{"formula": "C6H9N3Se2", "sg": "P21", "xc": "HSE06+D3(BJ)", "remark": "doubtful: it includes the strain energy of another functional's geometry", "formation energy per atom [eV/atom]": -0.04}
{"formula": "intermetallic CaPt2GaSn", "sg": "No. 129", "xc": "hybrid DFT (HSE06)", "remark": "doubtful: it includes the strain energy of another functional's geometry", "formation energy per atom [eV/atom]": -0.87}
{"formula": "TaNbS (tantalum niobium sulfide)", "sg": "No. 99", "xc": "rVV10", "formation energy per atom [eV/atom]": -0.66}
{"formula": "intermetallic Hf3Ni4", "sg": "No. 139", "xc": "MACE-MPA-0 (machine-learned potential)", "formation energy per atom [eV/atom]": -0.38}
{"formula": "LuCuO3 (lutetium copper oxide)", "sg": "No. 167", "xc": "DFT (PBEsol)", "formation energy per atom [eV/atom]": -2.01}
{"formula": "InGeP", "sg": "No. 160", "xc": "PET-OMat-S (machine-learned potential)", "formation energy per atom [eV/atom]": 0.04}
{"formula": "WMo3S2Se6", "sg": "No. 187", "xc": "rev-vdW-DF2", "formation energy per atom [eV/atom]": -0.73}
{"formula": "Ta2SC", "sg": "No. 194", "xc": "PET-MAD-S 1.6 (machine-learned potential)", "formation energy per atom [eV/atom]": -0.89}
{"formula": "Mo2SSeTe2", "sg": "R3m", "xc": "r2SCAN+D3(BJ)", "formation energy per atom [eV/atom]": -0.56}
{"formula": "VGaGe (vanadium gallium germanide)", "sg": "No. 151", "xc": "DFT (r2SCAN)", "remark": "doubtful: it includes the strain energy of another functional's geometry", "formation energy per atom [eV/atom]": -0.15}
{"formula": "intermetallic CuAuAgIn", "sg": "No. 216", "xc": "BLYP", "formation energy per atom [eV/atom]": 0.03}
{"formula": "intermetallic CaLaMg4Cu4", "sg": "No. 2", "xc": "hybrid DFT (HSE06)", "formation energy per atom [eV/atom]": -0.13}
{"formula": "GaAl5P4As2", "sg": "No. 8", "xc": "PET-OMAD-S+D3(BJ) (machine-learned potential)", "formation energy per atom [eV/atom]": -0.43}
{"formula": "Mg3Cd2ZnS6 (magnesium cadmium zinc sulfide)", "sg": "No. 156", "xc": "DFT (PBEsol)", "formation energy per atom [eV/atom]": -1.04}
{"formula": "HfSn2SiO8", "sg": "No. 59", "xc": "GAM", "remark": "doubtful: it includes the strain energy of another functional's geometry", "formation energy per atom [eV/atom]": -2.00}
{"formula": "TiRuPt2Si5", "sg": "P3m1", "xc": "MS2", "remark": "doubtful: it includes the strain energy of another functional's geometry", "formation energy per atom [eV/atom]": -0.38}
{"formula": "bismuth orthophosphate", "sg": "No. 88", "experiment": "BiPO4 (monoclinic, P21/c): formation enthalpy -1173 kJ/mol", "xc": "hybrid DFT (HSE06)", "formation energy per atom [eV/atom]": -1.98}
{"formula": "BaAlTe2F", "sg": "No. 123", "xc": "DFT (r2SCAN)", "formation energy per atom [eV/atom]": -1.73}
{"formula": "PbO2", "sg": "I41/amd", "experiment": "PbO2 (P42/mnm): formation enthalpy -274.47 kJ/mol (298 K)", "xc": "RPA@r2SCAN", "formation energy per atom [eV/atom]": -0.86}
{"formula": "Mn4CrSi3 (manganese chromium silicide)", "sg": "No. 140", "xc": "DFT (r2SCAN)", "remark": "doubtful", "formation energy per atom [eV/atom]": -0.29}
{"formula": "NbMoC2 (niobium molybdenum carbide)", "sg": "No. 189", "xc": "DFT (r2SCAN)", "formation energy per atom [eV/atom]": -0.22}
{"formula": "NiCu6Zn", "sg": "P4/mmm", "xc": "SevenNet-0 (machine-learned potential)", "formation energy per atom [eV/atom]": -0.01}
{"formula": "Ga3B2As4Sb", "sg": "No. 8", "xc": "DFT (r2SCAN)", "formation energy per atom [eV/atom]": -0.14}
{"formula": "C3H7PO2", "sg": "No. 2", "xc": "r2SCAN+D3(BJ)", "formation energy per atom [eV/atom]": -0.38}
{"formula": "CaTlO3 (calcium thallium oxide)", "sg": "No. 221", "xc": "DFT (PBEsol)", "formation energy per atom [eV/atom]": -1.16}
{"formula": "Ca2CdO3 (calcium cadmium oxide)", "sg": "No. 164", "xc": "RPA@r2SCAN", "remark": "doubtful: it includes the strain energy of another functional's geometry", "formation energy per atom [eV/atom]": -2.59}
{"formula": "intermetallic TaSn", "sg": "No. 216", "xc": "LAK", "formation energy per atom [eV/atom]": 1.61}
{"formula": "indium digermanate", "sg": "No. 227", "xc": "DFT (PBEsol)", "formation energy per atom [eV/atom]": -1.75}
{"formula": "Sn4AlC2Se", "sg": "No. 187", "xc": "hybrid DFT (HSE06)", "remark": "doubtful: it includes the strain energy of another functional's geometry", "formation energy per atom [eV/atom]": 0.74}
{"formula": "ordered MoSe1.5Te0.5", "sg": "No. 2", "case": "P-1 order with 41% unlike pairs", "xc": "r2SCAN+D3(BJ)", "formation energy per atom [eV/atom]": -0.56}
{"formula": "Cs2La2TeSe3", "sg": "No. 156", "xc": "PBEsol+D3(BJ)", "formation energy per atom [eV/atom]": -1.80}
{"formula": "sodium tetrathioarsenate", "sg": "No. 217", "xc": "PET-MAD-S 1.6 (machine-learned potential)", "formation energy per atom [eV/atom]": -0.95}